Calculated properties

[r2SCAN] VAlAsO (P4/nmm): unscreened plasma energy of free electrons = 2.94 eV, least unscreened plasma energy over polarisations = 1.50 eV, lowest plasmon = 7.19 eV, sunlight absorbed by an opaque piece = 57 %, daylight through a 10 nm film = 21 %, width of hyperbolic range = 0.21 eV